Calculated properties

crystal; space group; system; method; remark; result; experimental value
Si₄Ge₃C; P3m1; -; PBEsol; -; E_form 0.29 eV atom⁻¹; -
ordered GaAl₀.₇₅In₀.₂₅O₃; R3; -; PBE; doubtful; directionally averaged hole effective mass (harmonic mean) 3.123 m_0; -
CuAu-ordered GaAlAs2; P-4m2; -; PBEsol; -; atomic volume 22.8 Å3/atom; -
ordered Ge₀.₅Si₂.₅N₄; Pm; Ge_Si× defect (site 2 of 5), 28-atom cell, chemical potentials of the pure elements; LDA; doubtful: it includes the strain energy of another functional's geometry; formation energy E_f 2.80 eV; -
ordered Sn₀.₅Ge₀.₂₅Si₀.₂₅; P3m1; Oᵢ× defect, 32-atom cell, chemical potentials of the pure elements; WC; doubtful: it includes the strain energy of another functional's geometry; formation energy E_f -2.07 eV; -
beta-Si₃N₄; -; (0001) facet, slab thickness = 5.8 Å; PBEsol; -; "mean NN distance 1.664 angstrom; distance between the top and bottom atomic planes of the slab 4.838 angstrom; shortest nearest-neighbor distance 1.613 angstrom"; -
Cs₃SbAsI₉; P3m1; -; PBEsol; -; "directionally averaged hole effective mass (harmonic mean) 1.033 m_0; mixing enthalpy with respect to P-3m1 Cs₃Sb₂I₉ and P-3m1 Cs₃As₂I₉ -1.157 meV atom⁻¹"; -
ordered In₀.₆Ga₀.₂Al₀.₂P; Imm2; (010) facet, slab thickness = 8.1 Å; r²SCAN; -; valence band maximum below the vacuum level 5.50 eV; -
ordered Mg₀.₅Zn₀.₅O; Cm; V_Zn× defect (site 2 of 3), 36-atom cell, chemical potentials of the pure elements; vdW-DF-C09; doubtful: it includes the strain energy of another functional's geometry; formation energy E_f 6.28 eV; -
NiPt₄Mo₂Si₅; Pm; Sb_Si defect (site 5 of 5), site fraction 1/10; PBEsol; -; D(E) averaged from about 0.4 eV below to about 0.4 eV above E_F 0.451 states/eV per atom; -
WSTe; -; Sb_Te defect in a sheet, Sb doping level: 14.3%; HSE06; doubtful; WF 5.99 eV; -
MoSi₃C₄; Cm; Ga_Si defect (site 5 of 6), site fraction 1/12; PBE; -; D(E) averaged from about 0.4 eV below to about 0.4 eV above E_F 0.233 states/eV per atom; -
Sc4Sb3AsSe8Te4; R3m; -; PET-OMAD-S+D3(BJ) (machine-learned potential); -; atomic volume 24.2 Å3/atom; -
Au4CuAgSn6; P3m1; -; PBEsol; -; atomic volume 21.8 Å3/atom; -
4H-MnSrO₃; -; -; WC; not the ground state; total magnetic moment per atom 0.60 μ_B/atom; -
ordered Sn₀.₅Ge₀.₅Se; Pmc2₁; -; LDA; -; bulk modulus B_0 40 GPa; -
Al₂B₃N₅; R3m; V_Al× defect (site 1 of 2), 40-atom cell, chemical potentials of the pure elements; PBEsol; doubtful; formation energy E_f 7.30 eV; -
chalcostibite CuSbS₂; -; (010) facet, slab thickness = 5.7 Å; PBE+D3; -; electron affinity χ 4.14 eV; CuSbS2 (Pnma): electron affinity = 3.43 eV (XPS)
TaGe2; -; (0001) film, about 11 Å thick; PBE; -; WF 4.29 eV; -
Cs2SnGeCl6; P4/mmm; -; PET-OMat-S (machine-learned potential); -; "elastic constant C44 7.36 GPa; highest phonon frequency at q = 0 for the cell used in the calculation 220.5 cm^-1"; -
Ti2N2ClBr; R3m; -; PBE+D3(BJ); -; E_form -1.55 eV atom⁻¹; -
Bi₂Se₃; -; 2D sheet; PBEsol; -; valence band maximum below the vacuum level 5.96 eV; -
InZrHf₆N₈; Fm-3m; -; PBE; doubtful: it includes the strain energy of another functional's geometry; E_form -1.48 eV atom⁻¹; -
InNi₄Sb; P-6m2; (11-20) facet, slab thickness = 6.4 Å; PBE; -; WF 4.56 eV; -